First-principles data

formula  space group  system  functional  remark  energy of substitution [eV]
monoclinic Sc₃GaAl₄N₈  Cm  Sr_Sc (site 1 of 3), 1-in-6 replacement  DFT-r2SCAN  -  5.16
tetragonal Ta₂Nb₂Ru  I4/mmm  Ti_Ta, 1-in-10 replacement  MACE-MPA-0 (machine-learned potential)  -  -0.17
trigonal Hf₂TiTe₆  P3̄m1  Se_Te (site 1 of 3), 1-in-24 replacement  rev-vdW-DF2  doubtful: it includes the strain energy of another functional's geometry  -0.77
tetragonal Ir₅Sn₇  I4mm  Pt_Ir (9-fold site), 1-in-15 replacement  SevenNet-0 (machine-learned potential)  -  -0.50
tetragonal Sc₃ZnAl₂  P4/mmm  Ga_Zn, 1-in-4 replacement  r2SCAN+D3(BJ)-ATM+SOC  doubtful  -0.51
hexagonal Zr₅Sn₃Si  P6₃/mcm  As_Sn, 1-in-12 replacement  PET-MAD-S 1.6 (machine-learned potential)  -  -0.85
hexagonal lead sulphide (PbS)  P6₃/mmc  Bi_Pb, 1-in-18 replacement  DFT-r2SCAN  -  1.24
monoclinic Zr₁₀IrSb₅  C2  Sc_Zr (site 4 of 6), 1-in-20 replacement  PET-MAD-S 1.6 (machine-learned potential)  -  -0.18
trigonal Pb₃Ga₃Ge₂SbO₁₄  P321  Cu_Pb, 1-in-6 replacement  DFT-HSE06  doubtful: it includes the strain energy of another functional's geometry  2.00
BeCdSn2As4  I-42m  Mg substituting for Be, 1 in 5  PBEsol+D3(BJ)  doubtful: it includes the strain energy of another functional's geometry  -0.13
Pb8Sn2S5Se5  P-1  Ga substituting for Sn, 1 in 4  DFT-r2SCAN  doubtful  0.60
scheelite-type scandium vanadate  -  In_Sc, 1-in-4 replacement  DFT-r2SCAN  -  5.34